DFT results

With DD-PBE0 on HSE06 geometries, we obtain for C in an interstitial position (C_i) in corundum (Al2O3) (charge +1, spin 1/2, about C1 symmetry, nucleus: O with 4 Al at 1.86 to 1.91 Å, 2.36 Å from the atom with the most spin) (remark: this charge is never the stable one; the sign means little, as η is near 1) a ¹⁷O quadrupole coupling constant of 2.96 MHz. With DFT-r2SCAN, we obtain for an O atom (bonded to 1 In and 2 Ga; to 2 In and 1 Ga without the defect; 2.46 Å from the defect) at an O vacancy holding one H (charge -1; as H on metal; the missing O was bonded to 2 In and 1 Ga; nearest metals In at 2.0 Å, In at 2.0 Å, In at 3.4 Å, In at 3.4 Å and In at 3.5 Å) in amorphous In-Ga-O with In:Ga = 3:1 (remark: such values missed their lab check; a learned potential made the glass; metals trap two of the electrons, and in HSE06 such forms are almost never as stable as charge +1) a ¹⁷O quadrupole coupling C_Q (eQV_zz/h) of 5.55 MHz and an asymmetry parameter of the nuclear quadrupole interaction of 0.29. With one-shot HSE06 on r2SCAN+rVV10 orbitals and geometries, we obtain for a nonpolar o-phase (Pbcn) HfO2 (101) film with 12 layers of metal ions and vacuum on both sides (indexed with a = 4.9 Å, b = 5.7 Å, c = 5.2 Å, no adsorbates) (remark: not checked against measurements; the k-mesh can miss a band edge) an ionisation energy I (mean of top and bottom faces) of 7.51 eV, an electron affinity referenced to the mean vacuum level of the two surfaces of 1.97 eV and a calculated bandgap (counting any surface states) of 5.54 eV. Calculations on the band of the N-H stretch of weakly hydrogen-bonded NH bonded to two Si (2 modes per cell) at the reacting site before the step N-H* + SiH2I2 → N-SiH2I* + HI on (0001) face of beta-Si3N4 carrying 6.0 NH2 sites and 6.0 NH sites per nm² (lateral cell size 1.5 nm²) with rev-vdW-DF2 yield a ⟨d⟩ of the stretching bonds of 1.032 Å. Calculations on a surface Si atom (bonded to O, Si and Ge, and to O of the adsorbate; 1.5 Å below the adsorbate-free surface's top heavy atom) beside reacted CO2 (inserted into a surface Ge-Si bond) on Si0.5Ge0.5(100), with OH on each dimer's Si and H on its Ge, on alternate sides of the row (coverage 0.82 per nm²) with r2SCAN ΔSCF on r2SCAN+rVV10 geometries (remark: one random arrangement of the alloy; other products may be lower) yield a Si 2p3/2 BE (vs. E_vac of the adsorbate-free surface, one-point calibration to experiment) of 105.42 eV, a Si 2p3/2 relative binding energy (substrate line set to zero) of 1.79 eV, an initial-state contribution to the Si 2p3/2 core-level shift relative to the substrate peak of 1.04 eV and a relaxation contribution to the Si 2p3/2 chemical shift with respect to the substrate peak of 0.75 eV. With rev-vdW-DF2, we obtain for the conversion of adsorbed cyclopentadiene to surface-bound cyclopentadienyl and atomic hydrogen on the N/Ti-terminated (100) face of TiN (remark: not checked against measurements) a ΔE_rxn (species adsorbed separately) of -0.28 eV. Calculations on the gas-phase dissociative electron attachment e⁻ + SiMe2(NH2) → SiMe2 + NH2⁻ with r2SCAN-D4//ωB97X-D3(BJ) (remark: not checked against measurements) yield a thermodynamic energy threshold E_thr at 0 K of 3.05 eV. With PBE0-D3(BJ), we obtain for the gas-phase reaction ZnH(SH) → Zn + H2S an absolute value of the TS imaginary frequency of 893 cm^-1, a Zn-H distance of the breaking bond at the TS of 1.624 Å, a Zn-S distance of the breaking bond at the TS of 2.422 Å and a d_TS(S-H), forming bond of 2.077 Å. With r2SCAN+rVV10, we obtain for a free-standing (110) film of 4 cation layers cut from rutile (P42/mnm) TiO2 (2×1 cell, with 4 H2O taken up on each face per 38 Å² cell) (remark: the same calculation in HSE06 missed its lab check; some molecules are loosely bound and turn easily; sensitive to the arrangement of H; the k-mesh can miss a band edge) a mean bulk-based ionization potential (IP) of the top and bottom surfaces of 6.45 eV. Calculations on the gas-phase reaction InI → In + I with a collision-limit estimate on r2SCAN-D4//PBE0-D3(BJ) (remark: not checked against measurements; spin-orbit coupling is treated only roughly) yield an upper limit of log10 k∞ (k∞ in s⁻¹) at 200 °C of -20.1, an upper limit of log10 k∞ (k∞ in s⁻¹) at 300 °C of -14.1 and an upper limit of log10 k∞ (k∞ in s⁻¹) at 400 °C of -9.9. Calculations on polar orthorhombic (Pca21) Hf0.5Zr0.5O2 with Ga on 6.25% of the cation sites and compensating vacancies on 1.56% of the O sites ((001) film at -3% biaxial strain, one quasi-random Hf15Zr15Ga2O63 cell) with r2SCAN+rVV10 yield a mean BEC of Ga of 3.53 e, a mean BEC of Hf of 5.21 e, a mean BEC of Zr of 5.31 e and a mean BEC of O of -2.62 e. With B3LYP-D4/C-PCM with 12 explicit outer waters, we obtain for [Hf(NH2O)(OH)(H2O)5]²⁺ in aqueous solution (dodecahedral, singlet, ligand bound by 1 O on N and 1 amine N; ligand, in any protonation state: hydroxylamine) a mean bond length from Hf to the ligand's O on N of 2.089 Å, an average Hf–N(amine) bond length of 2.270 Å, a mean hafnium–oxygen distance for coordinated OH⁻ of 2.059 Å, an average Hf–OH₂ bond length of 2.267 Å, a number of H-bonds donated to outer-shell waters of 9 and a count of accepted hydrogen bonds from outer-sphere water of 3.